Crystal; Symmetry; Functional; Incompressibility [GPa]
YOBr; R-3m, #166; HSE06+D3; 33